crystal	system	theory	remark	electronic energy difference E(quartet) − E(doublet) [eV]	electronic energy of the sextet relative to the doublet [eV]
gaseous Mn(CF3)(CO)4⁺	doublet, cation of: tetracarbonyl(trifluoromethyl)manganese	ωB97M-V//ωB97X-D3(BJ)	a ground state's spin is unsure	0.01	0.01